DFT results

Q: What does r2SCAN+SOC give for ScZrRuIr in F-43m?
A: The theoretical bandgap energy is 0.00 eV.

Q: What does LDA give for tetragonal NbFeNiSi$_2$ in I$\bar{4}$m2, #119?
A: The theoretical bandgap energy is 0.00 eV.

Task: estimate the HSE06 result for tetragonal BaAg$_3$Ga in I4mm, #107.
Answer: theoretical bandgap energy 0.00 eV

Task: estimate the vdW-DF3-opt1 result for tetragonal TiNbMoAl in P4mm, #99.
Answer: theoretical bandgap energy 0.00 eV